Computed values

- TlCuO2 in P63/mmc, +3% biaxial strain in the (0001) plane: r2SCAN (remark: doubtful: the average over energy may be far from the value at the Fermi level itself, and can even change the other way) density of states within about 0.2 eV of the Fermi level 0.659 states/eV per atom
- TaCo4Al5 in P4/mmm, +1% biaxial strain in the (001) plane, other dimensions held: r²SCAN+rVV10 density of states within about 0.2 eV of the Fermi level 0.425 states/eV per atom, energy relative to the unstrained cell 3.484 meV/atom, mean in-plane stress, positive in tension 4.372 GPa